Simulation summary

r²SCAN+rVV10 predicts that wurtzite AlN with Mg on 16.7% of the cation sites and Si on 16.7% of the cation sites ((0001) film at 0% biaxial strain, one quasi-random Al32Mg8Si8N48 cell) has an average Born effective charge of Al perpendicular to the c axis of 2.55 e, a mean Born dynamical charge of Al along [0001] or [001] (c axis) of 2.70 e, an average Born effective charge of Mg perpendicular to the c axis of 1.83 e, a mean Born dynamical charge of Mg along [0001] or [001] (c axis) of 1.97 e, an average Born effective charge of Si perpendicular to the c axis of 3.09 e and a mean Born dynamical charge of Si along [0001] or [001] (c axis) of 3.17 e. r²SCAN+rVV10 predicts that wurtzite AlN co-doped with 12.5% Mg and 12.5% Zr on the cation sublattice, with the dopants restricted to every other basal plane (Al36Mg6Zr6N48 periodic cell, no epitaxial constraint, relaxed lattice) has an average Born effective charge of Al perpendicular to the c axis of 2.59 e, a mean Born dynamical charge of Al along [0001] or [001] (c axis) of 2.70 e, an average Born effective charge of Mg perpendicular to the c axis of 1.87 e, a mean Born dynamical charge of Mg along [0001] or [001] (c axis) of 1.94 e, an average Born effective charge of Zr perpendicular to the c axis of 3.90 e and a mean Born dynamical charge of Zr along [0001] or [001] (c axis) of 4.14 e. r²SCAN+rVV10 gives wurtzite AlN with Mg on 8.33% of the cation sites and Si on 8.33% of the cation sites ((0001) film at +3% biaxial strain, one quasi-random Al40Mg4Si4N48 cell) an average Born effective charge of Al perpendicular to the c axis of 2.55 e, a mean Born dynamical charge of Al along [0001] or [001] (c axis) of 2.74 e, an average Born effective charge of Mg perpendicular to the c axis of 1.81 e, a mean Born dynamical charge of Mg along [0001] or [001] (c axis) of 2.00 e, an average Born effective charge of Si perpendicular to the c axis of 3.09 e and a mean Born dynamical charge of Si along [0001] or [001] (c axis) of 3.26 e. r²SCAN+rVV10 predicts that Zr-substituted wurtzite AlN (cation-site fraction 6.25%) with compensating cation vacancies (cation-site fraction 2.08%) ((0001) film, εxx = εyy = +3%, single SQS cell (Al44Zr3N48)) has an average Born effective charge of Al perpendicular to the c axis of 2.58 e, a mean Born dynamical charge of Al along [0001] or [001] (c axis) of 2.79 e, an average Born effective charge of Zr perpendicular to the c axis of 3.70 e, a mean Born dynamical charge of Zr along [0001] or [001] (c axis) of 4.38 e, an average Born effective charge of N perpendicular to the c axis of -2.59 e and a mean Born dynamical charge of N along [0001] or [001] (c axis) of -2.83 e. r²SCAN+rVV10 predicts that polar orthorhombic (Pca21) HfO2 with Al on 6.25% of the cation sites and compensating vacancies on 1.56% of the O sites ((001) film at -2% biaxial strain, one quasi-random Hf30Al2O63 cell) has a mean BEC of Al of 3.37 e, a mean BEC of Hf of 5.16 e and a mean BEC of O of -2.56 e. r²SCAN+rVV10 gives wurtzite AlN with 8.33% In and 8.33% Lu on the cation sublattice (fully relaxed, single Al40In4Lu4N48 SQS) an average Born effective charge of Al perpendicular to the c axis of 2.57 e, a mean Born dynamical charge of Al along [0001] or [001] (c axis) of 2.70 e, an average Born effective charge of In perpendicular to the c axis of 2.67 e, a mean Born dynamical charge of In along [0001] or [001] (c axis) of 2.90 e, an average Born effective charge of Lu perpendicular to the c axis of 2.80 e and a mean Born dynamical charge of Lu along [0001] or [001] (c axis) of 3.17 e. r²SCAN+rVV10 predicts that wurtzite AlN with 12.5% Zn and 4.17% W on the cation sublattice (fully relaxed, single Al40Zn6W2N48 SQS) has an average Born effective charge of Al perpendicular to the c axis of 2.61 e, a mean Born dynamical charge of Al along [0001] or [001] (c axis) of 2.76 e, an average Born effective charge of Zn perpendicular to the c axis of 1.81 e, a mean Born dynamical charge of Zn along [0001] or [001] (c axis) of 1.97 e, an average Born effective charge of W perpendicular to the c axis of 3.38 e and a mean Born dynamical charge of W along [0001] or [001] (c axis) of 4.43 e. r²SCAN+rVV10 gives wurtzite AlN with Zn on 4.17% of the cation sites and Sn on 4.17% of the cation sites (stress-free, one quasi-random Al44Zn2Sn2N48 cell) an average Born effective charge of Al perpendicular to the c axis of 2.54 e, a mean Born dynamical charge of Al along [0001] or [001] (c axis) of 2.70 e, an average Born effective charge of Zn perpendicular to the c axis of 1.76 e, a mean Born dynamical charge of Zn along [0001] or [001] (c axis) of 1.86 e, an average Born effective charge of Sn perpendicular to the c axis of 3.14 e and a mean Born dynamical charge of Sn along [0001] or [001] (c axis) of 3.47 e. r²SCAN+rVV10 predicts that polar orthorhombic (Pca21) Hf0.5Zr0.5O2 with Al on 6.25% of the cation sites and Ta on 6.25% of the cation sites ((001) film, εxx = εyy = -2%, single SQS cell (Hf14Zr14Al2Ta2O64)) has a mean BEC of Al of 3.42 e, a mean BEC of Hf of 5.24 e, a mean BEC of Zr of 5.32 e, a mean BEC of Ta of 6.15 e and a mean BEC of O of -2.61 e. r²SCAN+rVV10 predicts that wurtzite Al0.75Sc0.25N with 8.33% Y on the cation sublattice ((0001) film, εxx = εyy = +3%, single SQS cell (Al32Sc12Y4N48)) has an average Born effective charge of Al perpendicular to the c axis of 2.64 e, a mean Born dynamical charge of Al along [0001] or [001] (c axis) of 2.82 e, an average Born effective charge of Y perpendicular to the c axis of 3.16 e, a mean Born dynamical charge of Y along [0001] or [001] (c axis) of 3.46 e, an average Born effective charge of Sc perpendicular to the c axis of 2.97 e and a mean Born dynamical charge of Sc along [0001] or [001] (c axis) of 3.41 e. r²SCAN+rVV10 gives wurtzite AlN with Ga on 50% of the cation sites (stress-free, one quasi-random Al24Ga24N48 cell) an average Born effective charge of Al perpendicular to the c axis of 2.57 e, a mean Born dynamical charge of Al along [0001] or [001] (c axis) of 2.71 e, an average Born effective charge of Ga perpendicular to the c axis of 2.58 e, a mean Born dynamical charge of Ga along [0001] or [001] (c axis) of 2.71 e, an average Born effective charge of N perpendicular to the c axis of -2.57 e and a mean Born dynamical charge of N along [0001] or [001] (c axis) of -2.71 e. r²SCAN+rVV10 gives wurtzite AlN with 16.7% Mg and 16.7% Ti on the cation sublattice ((0001) film, εxx = εyy = +1%, single SQS cell (Al32Mg8Ti8N48)) an average Born effective charge of Al perpendicular to the c axis of 2.65 e, a mean Born dynamical charge of Al along [0001] or [001] (c axis) of 2.80 e, an average Born effective charge of Mg perpendicular to the c axis of 1.86 e, a mean Born dynamical charge of Mg along [0001] or [001] (c axis) of 2.08 e, an average Born effective charge of Ti perpendicular to the c axis of 3.42 e and a mean Born dynamical charge of Ti along [0001] or [001] (c axis) of 3.77 e. r²SCAN+rVV10 gives wurtzite Al0.67Sc0.33N with 12.5% B on the cation sublattice (fully relaxed, single Al26Sc16B6N48 SQS) an average Born effective charge of Al perpendicular to the c axis of 2.64 e, a mean Born dynamical charge of Al along [0001] or [001] (c axis) of 2.77 e, an average Born effective charge of Sc perpendicular to the c axis of 3.17 e, a mean Born dynamical charge of Sc along [0001] or [001] (c axis) of 3.38 e, an average Born effective charge of B perpendicular to the c axis of 2.46 e and a mean Born dynamical charge of B along [0001] or [001] (c axis) of 2.14 e. r²SCAN+rVV10 predicts that wurtzite Al0.67Sc0.33N with 8.33% Ga on the cation sublattice ((0001) film, εxx = εyy = -1%, single SQS cell (Al28Sc16Ga4N48)) has an average Born effective charge of Al perpendicular to the c axis of 2.64 e, a mean Born dynamical charge of Al along [0001] or [001] (c axis) of 2.74 e, an average Born effective charge of Sc perpendicular to the c axis of 3.02 e, a mean Born dynamical charge of Sc along [0001] or [001] (c axis) of 3.21 e, an average Born effective charge of Ga perpendicular to the c axis of 2.64 e and a mean Born dynamical charge of Ga along [0001] or [001] (c axis) of 2.83 e. r²SCAN+rVV10 gives wurtzite AlN with 12.5% Mg and 12.5% Ti on the cation sublattice (fully relaxed, single Al36Mg6Ti6N48 SQS) an average Born effective charge of Al perpendicular to the c axis of 2.61 e, a mean Born dynamical charge of Al along [0001] or [001] (c axis) of 2.76 e, an average Born effective charge of Ti perpendicular to the c axis of 3.41 e, a mean Born dynamical charge of Ti along [0001] or [001] (c axis) of 3.75 e, an average Born effective charge of Mg perpendicular to the c axis of 1.83 e and a mean Born dynamical charge of Mg along [0001] or [001] (c axis) of 2.09 e. r²SCAN+rVV10 predicts that the tetragonal P42/nmc phase of ZrO2 with Al on 6.25% of the cation sublattice, 1.56% of O sites vacant for charge compensation and a further 1.56% vacant without compensation (fully relaxed, single Zr30Al2O62 SQS) has a mean BEC of Al of 3.23 e, a mean BEC of Zr of 5.32 e and a mean BEC of O of -2.68 e.